Calculated properties

With PBE, we obtain for MoNTi (space group I4_1md, tetragonal) ((001) plane strained biaxially by -1.6%) a length of lattice vector a of 4.162 angstrom, a unit-cell parameter c of 8.414 angstrom, a density of 7.192 g/cm3, an average distance from each atom to its closest neighbor of 2.053 angstrom, a shortest Ti nearest-neighbour distance of 2.043 angstrom and a largest Ti–ligand distance in the first coordination shell of 2.082 angstrom.

With r2SCAN, we obtain for ordered Sc0.625Al0.375N (space group C2/m, monoclinic) a length of lattice vector a of 10.62 angstrom, a lattice parameter b of 6.167 angstrom, a unit-cell parameter c of 5.331 angstrom, a density of 4.213 g/cm3, an average distance from each atom to its closest neighbor of 2.136 angstrom and an interaxial angle β in the conventional cell of 109.5 degrees.

Calculations on W4S5Se3 (space group P3m1) (-2% biaxial strain in the (0001) plane) with PBE+D3(BJ) yield a length of lattice vector a of 3.136 angstrom, a unit-cell parameter c of 24.94 angstrom, a density of 8.852 g/cm3, an average distance from each atom to its closest neighbor of 2.429 angstrom, a shortest W nearest-neighbour distance of 2.397 angstrom and a largest W–ligand distance in the first coordination shell of 2.520 angstrom.

Calculations on GeSn2Te3 (space group P-3m1, trigonal) (under uniaxial strain of -1% in the [0001] direction) with PBE yield a length of lattice vector a of 4.437 angstrom, a unit-cell parameter c of 10.81 angstrom, a density of 6.243 g/cm3, an average distance from each atom to its closest neighbor of 3.108 angstrom, a shortest Te nearest-neighbour distance of 3.037 angstrom and a largest Te–ligand distance in the first coordination shell of 3.183 angstrom.

With PBEsol, we obtain for Ag5Zn8 (space group I-43m) (+3% uniaxial strain along [111]) a length of lattice vector a of 9.260 angstrom, a density of 8.897 g/cm3, an average distance from each atom to its closest neighbor of 2.631 angstrom, a shortest Zn nearest-neighbour distance of 2.602 angstrom, a largest Zn–ligand distance in the first coordination shell of 3.036 angstrom and an avg. transverse strain εT of -0.989 %. As measured, unstrained Ag5Zn8 (D8_2, I-43m) has a = 9.351 Å.

With LDA, we obtain for Si5Sn (space group C2/m, monoclinic) ((100) plane strained biaxially by +3%) a length of lattice vector a of 13.03 angstrom, a lattice parameter b of 4.065 angstrom, a unit-cell parameter c of 11.53 angstrom, a density of 3.143 g/cm3, an average distance from each atom to its closest neighbor of 2.393 angstrom and a shortest Si nearest-neighbour distance of 2.309 angstrom.

Calculations on Sn2GeSe3 (space group P-3m1) with PBE yield a length of lattice vector a of 4.187 angstrom, a unit-cell parameter c of 10.30 angstrom, a density of 5.810 g/cm3 and an average distance from each atom to its closest neighbor of 2.943 angstrom.

Calculations on ordered W0.5Mo0.5N (space group P3m1, trigonal) ((0001) plane strained biaxially by +1%) with LDA yield a length of lattice vector a of 2.853 angstrom, a unit-cell parameter c of 11.28 angstrom, a density of 12.86 g/cm3, an average distance from each atom to its closest neighbor of 2.145 angstrom, a shortest N nearest-neighbour distance of 2.122 angstrom and a largest N–ligand distance in the first coordination shell of 2.224 angstrom.